transition-state theory on r2SCAN+rVV10 with RPBE's prefactor run on one Cu adatom at the triangular-microfaceted B step of the Ni(111) surface (remark: this method missed its lab check on barriers) finished: jump rate per path over the step edge to the lower terrace at 25 °C = 51 s⁻¹, jump rate per path over the step edge to the lower terrace at 100 °C = 6800 s⁻¹, jump rate per path over the step edge to the lower terrace at 250 °C = 1.8e+06 s⁻¹, jump rate per path over the step edge to the lower terrace at 400 °C = 3.9e+07 s⁻¹
r2SCAN molecular dynamics run on initially clean Al(111) with 4.8 F atoms added per nm², recoil ejection of AlF from the surface, kick along the outward normal to the group AlF as a whole with ligands that it shared with its neighbours, which has 8 Al-Al and 1 F-Al bonds to the surface and whose Al lies 4.36 Å below the highest atom, 0.83 nm² cell at 0 K, one trajectory after a recoil of 5.486 eV finished: ΔE_pot at 154.19 fs = 4.34 eV, ΔE_pot at 190.15 fs = 4.28 eV, ΔE_pot at 229.38 fs = 4.56 eV, ΔE_pot at 275.14 fs = 4.54 eV
harmonic transition-state theory on RPBE//rev-vdW-DF2 run on reaction Mo((CH3)3CN)2Cl2* → Mo(CH3C(CH2)(CH3)N)((CH3)3CN)Cl2* + H* on Mo(110) precovered with 9.1 NH per nm², 1.75 nm² cell (remark: the layer rearranges into a higher form than its reference, and a lower one may exist; the layer has a lower arrangement that the search missed; may be too fast, as any rise to the separated fragments isn't counted; the reactant is unbound in this method, so this means little) finished: lg(k_fwd/s⁻¹) at 200 °C = 0.8, lg(k_fwd/s⁻¹) at 300 °C = 2.9, lg(k_fwd/s⁻¹) at 400 °C = 4.4
HSE06 run on tetragonal rutile tin(IV) oxide, aluminum incorporated on the tin sublattice complexed with indium incorporated on the tin sublattice, charge -1, spin 1/2, about Cs symmetry, nucleus: Sn with 6 O at 2.01 to 2.18 Å, 2.18 Å from the atom with the most spin finished: Voronoi atomic spin population ρ = -0.006 electrons, s-projected spin magnetization within the atom's PAW sphere = -0.003 electrons, local p-channel spin population (PAW-sphere projection) = -0.007 electrons, integrated d spin density inside the atomic PAW sphere = -0.002 electrons, f-electron spin density integrated over the atomic PAW sphere = 0.001 electrons
r2SCAN run on rs-AlN doped with 18.8 cat.% Be and compensated by V_N on 6.25% of the N sites, stress-free, one quasi-random Al39Be9N45 cell (remark: the same calculation in r2SCAN+rVV10 missed its lab check) finished: energy difference from the wurtzite phase, E − E_wurtzite = 336.7 meV per formula unit
TASK run on V_O near the a-HfO2/a-SiO2 interface, 1.5 Å into the amorphous SiO2 from interface 1 (remark: one site in one model; the carrier is trapped on other atoms nearby; the same calculation in HSE06 missed its lab check) finished: E(0/-1) − EV, with EV of amorphous HfO2 = 4.94 eV, E(-1/-2) − EV, with EV of amorphous HfO2 = 5.11 eV
HSE06 run on α-quartz silicon(IV) oxide [P3_221, No. 154], arsenic incorporated on the silicon sublattice complexed with hafnium incorporated on the silicon sublattice, charge 0, spin 1/2, about C1 symmetry, nucleus: As with 4 O at 1.72 to 1.86 Å, part of the defect and with the most spin (remark: this charge is never the stable one) finished: arsenic-75 quadrupolar coupling constant CQ = -107 MHz, EFG asymmetry (Vxx − Vyy)/Vzz = 0.27, Voronoi atomic spin population ρ = 0.434 electrons, s-projected spin magnetization within the atom's PAW sphere = 0.166 electrons, local p-channel spin population (PAW-sphere projection) = 0.115 electrons, integrated d spin density inside the atomic PAW sphere = 0.017 electrons
rev-vdW-DF2//r2SCAN+rVV10 run on Br2 on clean monoclinic HfO2(-111), coverage 0.76 per nm², reacted: split into Br (on Hf) and Br (on O), 1 Br-Br bond opened (remark: not checked against measurements; other products may be lower) finished: adsorption energy of the reacted state relative to the gas-phase molecule (negative if exothermic) = -0.88 eV